{"formula": "Al5Cu3Ir2", "sg": "C2/m", "case": "neutral Al-on-Ir antisite, supercell of 30 atoms", "xc": "DFT-LDA", "density of states N(E) averaged over approximately EF ± 0.4 eV [states/eV per atom]": 0.275}
{"formula": "Nb2Rh9Zn", "sg": "P4/mmm", "case": "neutral vacant Rh site (site 1 of 4), vs. pure elements, 48 atoms/cell", "xc": "HSE", "remark": "doubtful: it includes the strain energy of another functional's geometry", "E_form [eV]": 2.5}
{"formula": "Mg5O6Zn", "sg": "R32", "case": "N replacing O (site 1 of 3), substitution level 1/24", "xc": "HSEsol", "remark": "doubtful", "theoretical maximum gap around the Fermi energy [eV]": 2.291}
{"formula": "Fe2Pt3Al", "sg": "Cmmm", "xc": "PET-OMat-S (machine-learned potential)", "enthalpy of formation [eV/atom]": -0.5}